Computed values

compound	symmetry	system	method	remark	result
tetragonal Ag9Cu	P4/mmm, tetragonal	-	LDA	-	average DOS within approximately ±0.2 eV of the Fermi level 0.278 states/eV per atom
orthorhombic Ti2NbSn	Ama2, orthorhombic	-	r2SCAN	-	average DOS within approximately ±0.2 eV of the Fermi level 1.463 states/eV per atom
Ag2AsSe3	Imm2	-	LDA	-	average DOS within approximately ±0.2 eV of the Fermi level 0.477 states/eV per atom
cubic CeN(110) slab	Fm-3m, cubic	8.8 Å thick film	optPBE-vdW	-	average DOS within approximately ±0.2 eV of the Fermi level 2.544 states/eV per atom
monoclinic In3Se4(110) slab	C2/m, monoclinic	7.6 Å thick film	SCAN+rVV10	-	average DOS within approximately ±0.2 eV of the Fermi level 0.300 states/eV per atom
monoclinic Pd2AuAg2In2	C2/m, monoclinic	-	r2SCAN	-	average DOS within approximately ±0.2 eV of the Fermi level 0.302 states/eV per atom
tetragonal Fe2PtNi(100) slab	I4/mmm, tetragonal	5.5 Å thick film	BEEF-vdW	-	average DOS within approximately ±0.2 eV of the Fermi level 1.028 states/eV per atom; spin polarization near EF -67.21 %; largest local magnetic moment (spin contribution) 3.064 Bohr magnetons
YAuCuSi2	-	(100) slab, ~10 Å thick	optB88-vdW	-	average DOS within approximately ±0.2 eV of the Fermi level 0.407 states/eV per atom
tetragonal MnCoNi2	I4/mmm, tetragonal	-	HSE06	-	average DOS within approximately ±0.2 eV of the Fermi level 0.387 states/eV per atom; spin polarization near EF -47.31 %; largest local magnetic moment (spin contribution) 3.730 Bohr magnetons
MnP-type PdSi	Pnma	-	PBEsol	-	average DOS within approximately ±0.2 eV of the Fermi level 0.238 states/eV per atom
tetragonal Pt5PdCu4	P4/mmm, tetragonal	-	optB88-vdW	doubtful	average DOS within approximately ±0.2 eV of the Fermi level 1.059 states/eV per atom
cubic MgIr2In	Fm-3m, cubic	-	optB88-vdW	-	average DOS within approximately ±0.2 eV of the Fermi level 0.294 states/eV per atom; mean Fermi velocity ⟨vF⟩ 8.828 10⁵ m/s
Sc4BBrCl4	C2/m	(010) surface, 7.1 Å film	vdW-DF3-opt2	-	average DOS within approximately ±0.2 eV of the Fermi level 0.647 states/eV per atom
W5RuPt4	P4/mmm	-	r2SCAN	-	average DOS within approximately ±0.2 eV of the Fermi level 0.587 states/eV per atom
tetragonal BaFeP(100) slab	P4/nmm, tetragonal	5.7 Å thick film	HSE06	-	average DOS within approximately ±0.2 eV of the Fermi level 0.400 states/eV per atom; spin polarization near EF -30.55 %; largest local magnetic moment (spin contribution) 3.168 Bohr magnetons
monoclinic Nb6CP2(110) slab	C2/m, monoclinic	9.5 Å thick film	r2SCAN	-	average DOS within approximately ±0.2 eV of the Fermi level 0.692 states/eV per atom